Calculated properties

| compound | system | method | remark | solution energy E_sol of La from hexagonal La2O3, with release of monoclinic HfO2 [eV per La] | change in vacuum-level offset upon doping (face nearer the dopants minus far face) [eV] |
|---|---|---|---|---|---|
| isolated slab with 6 metal-atom layers built from bulk ferroelectric Pca21 Hf0.5Zr0.5O2 in the (010) orientation | polar axis c, Hf and Zr in alternate planes, 2×1 cell, bare, doped with 2 La for Hf and 1 O vacancy per 53 Å² cell, dopants in the second cation layer | LDA on r²SCAN+rVV10 geometries | not checked against measurements; includes a move of the O vacancy to the surface | -0.065 | -0.67 |